DFT results

With r2SCAN, we obtain for a Zn atom (with a share of the trapped electrons; neighbours O at 1.94, 1.98 and 2.00 Å; nearest metal Zn at 2.50 Å; 1.76 Å from the defect) at an O vacancy with one H 3.9 Å away (charge -1; as H on metal; the missing O was bonded to 4 Zn; the metals nearest to the vacant site are Zn at 1.6 Å, Zn at 1.8 Å, Zn at 1.9 Å, Zn at 2.1 Å and Zn at 2.9 Å) in non-crystalline Ga-Zn oxide of metal composition Ga:Zn = 1:2 (remark: not checked against measurements; a learned potential made the glass; it may ionize in a larger cell; metals trap two of the electrons, and in HSE06 such forms are almost never as stable as charge +1; without the cell's charged background, about 0.2 eV higher per unit of positive charge; with the core hole its sign may differ) an initial-state Zn 1s core-level shift (CLS) from the mean Zn binding energy in the defect-free film of 0.32 eV and an initial-state Zn 1s core-level binding energy shift relative to the same atom in the defect-free structure of 0.78 eV.
Calculations on a Zn atom (bonded to 4 O; 3.95 Å from the defect) at an O vacancy holding one H (charge +1; as H on metal; the missing O was bonded to 1 In and 3 Zn; nearest metals In at 2.0 Å, Zn at 2.1 Å, Zn at 2.3 Å, Zn at 3.1 Å and Zn at 3.2 Å) in amorphous In-Zn oxide (In:Zn = 1:5) with r2SCAN (remark: not checked against measurements; a learned potential made the glass; without the cell's charged background, about 0.2 eV higher per unit of positive charge; with the core hole its sign may differ) yield an initial-state Zn 1s core-level shift (CLS) from the mean Zn binding energy in the defect-free film of -0.10 eV and an initial-state Zn 1s core-level binding energy shift relative to the same atom in the defect-free structure of 0.01 eV.
Calculations on a Zn atom (bonded to 4 O; 3.86 Å from the defect) at an O vacancy holding one H (charge +1; as H on metal; the missing O was bonded to 4 Zn; nearest metals Zn at 1.6 Å, Zn at 2.0 Å, Zn at 2.1 Å, Zn at 2.9 Å and Zn at 3.5 Å) in non-crystalline Ga-Zn oxide of metal composition Ga:Zn = 1:5 with r2SCAN (remark: not checked against measurements; a learned potential made the glass; without the cell's charged background, about 0.2 eV higher per unit of positive charge; with the core hole its sign may differ) yield an initial-state Zn 1s core-level shift (CLS) from the mean Zn binding energy in the defect-free film of -0.19 eV and an initial-state Zn 1s core-level binding energy shift relative to the same atom in the defect-free structure of -0.03 eV.
With r2SCAN, we obtain for a Zn atom (bonded to 5 O; to 4 O without the defect; 3.44 Å from the defect) at interstitial H (charge -1; as a hydroxyl; nearest metals Zn at 2.4 Å, In at 2.5 Å, Zn at 2.6 Å, In at 2.7 Å and Zn at 2.7 Å) in amorphous In-Zn oxide (In:Zn = 1:2) (remark: not checked against measurements; a learned potential made the glass; it may ionize in a larger cell; metals trap two of the electrons, and in HSE06 such forms are almost never as stable as charge +1; without the cell's charged background, about 0.2 eV higher per unit of positive charge; with the core hole its sign may differ) an initial-state Zn 1s core-level shift (CLS) from the mean Zn binding energy in the defect-free film of -0.58 eV and an initial-state Zn 1s core-level binding energy shift relative to the same atom in the defect-free structure of -0.40 eV.
Calculations on a Zn atom (bonded to 4 O; to 5 O without the defect; 3.97 Å from the defect) at interstitial H (charge -1; as H on metal; nearest metals Ga at 1.6 Å, Zn at 1.7 Å, Zn at 2.7 Å, Ga at 2.7 Å and Ga at 3.2 Å) in non-crystalline Ga-Zn oxide of metal composition Ga:Zn = 1:1 with r2SCAN (remark: not checked against measurements; a learned potential made the glass; usually not the lowest form at this charge; includes a lasting rearrangement of the glass; without the cell's charged background, about 0.2 eV higher per unit of positive charge; with the core hole its sign may differ) yield an initial-state Zn 1s core-level shift (CLS) from the mean Zn binding energy in the defect-free film of 0.29 eV and an initial-state Zn 1s core-level binding energy shift relative to the same atom in the defect-free structure of 0.06 eV.
With r2SCAN, we obtain for a Zn atom (with a share of the trapped electrons; neighbours O at 2.01, 2.02 and 2.05 Å; nearest metal In at 2.70 Å; 1.18 Å from the defect) at an O vacancy (charge 0; the missing O was bonded to 2 In and 1 Zn; nearest metals Zn at 1.2 Å, In at 1.9 Å, In at 2.1 Å, Zn at 3.2 Å and Zn at 3.4 Å) in non-crystalline In-Zn oxide of metal composition In:Zn = 1:3 (remark: not checked against measurements; a learned potential made the glass; with the core hole its sign may differ) an initial-state Zn 1s core-level shift (CLS) from the mean Zn binding energy in the defect-free film of 1.20 eV and an initial-state Zn 1s core-level binding energy shift relative to the same atom in the defect-free structure of 1.16 eV.
Calculations on a Zn atom (bonded to 6 O; 4.00 Å from the defect) at interstitial H (charge -1; as H on metal; nearest metals Ga at 1.6 Å, Zn at 1.9 Å, Ga at 3.0 Å, Ga at 3.3 Å and Ga at 3.6 Å) in non-crystalline Ga-Zn oxide of metal composition Ga:Zn = 2:1 with r2SCAN (remark: not checked against measurements; a learned potential made the glass; usually not the lowest form at this charge; includes a lasting rearrangement of the glass; without the cell's charged background, about 0.2 eV higher per unit of positive charge; with the core hole its sign may differ) yield an initial-state Zn 1s core-level shift (CLS) from the mean Zn binding energy in the defect-free film of 0.17 eV and an initial-state Zn 1s core-level binding energy shift relative to the same atom in the defect-free structure of 0.18 eV.